DFT-PBEsol predicts that Ga2CO [P3m1] (at 10 GPa) has a computed electronic band gap of 0.00 eV.

DFT-PBEsol predicts that potassium bromide (KBr) [Pm-3m] has a computed min. direct gap of 4.268 eV. Experimentally, KBr (Fm-3m) has a band gap of 7.6 eV.

hybrid DFT (HSE06) gives Ge2BiGaTe5 [P3m1] (-4.5% biaxial strain in the (0001) plane) a computed electronic band gap of 0.00 eV.

DFT-PBE predicts that TiCdCl6 [R-3m] has a hole effective mass (harmonic mean over directions) of 3.495 m0.

r2SCAN+rVV10 predicts that GeSb2S4 [R3m] has a mean atomic volume of 23.3 Å³/atom.

PET-MAD-S 1.6 (machine-learned potential) gives Sn2CuAu [P-3m1] (-4.5% uniaxial strain along [1-100]) an E_strained − E_unstrained of 8.214 meV per atom and a uniaxial stress (+ tensile, − compressive) of -2.960 GPa.

PET-OMat-S (machine-learned potential) predicts that FeCo9 [Amm2] has a lowest Γ-point phonon frequency excluding acoustic modes (imaginary reported as negative) of 85.08 cm⁻¹.

r2SCAN+SOC predicts that Ti2BiLiO6 [R3] (+2% biaxial strain in the (0001) plane) (remark: doubtful) has a hole effective mass (harmonic mean over directions) of 2.700 m0.